Simulation summary

formula  space group  measured  method  magnetic moment [Bohr magnetons per atom]
stannite copper cadmium germanium selenide  -  -  DFT (r2SCAN)  0.0
Rb₂PdSe₃S₃  Pm  -  r2SCAN+rVV10  0.0
Cs₂CoS₂  Ibam  -  DFT (r2SCAN)  0.0
ZrH₂Si₂O₅  C2  -  r2SCAN+D4  0.0
half-Heusler TiPtGe  F4̄3m  -  DFT (PBE)  0.0
LaCo₁₂B₆  R3̄m  saturation moment per atom = 0.285 μB (4 K, at 2 T)  DFT (r2SCAN)  0.5
Mn3Br7  P-1  -  r2SCAN+U+rVV10  0.0
LiAgGaF6  C2/c  -  DFT (r2SCAN)  0.0
LiH (lithium hydride)  R3m  -  DFT (PBE)  0.0
Cs₂PdSb₂  Cmcm  -  HSEsol  0.0
PdPb₅Bi₂  I4/m  -  DFT (r2SCAN)  0.0
Rb₃NaTe  Pm3̄m  -  DFT (PBE)  0.0
CsCrSnCl₆  F4̄3m  -  r2SCAN+U  0.0
Y2Mn3IrSi4  C2/m  -  DFT (PBE)  0.0
Ba₂AlSbO₆  Fm3̄m  -  r2SCANh  0.0
ZnCo₂Mn₂S₅  P3m1  -  r2SCAN+rVV10  0.0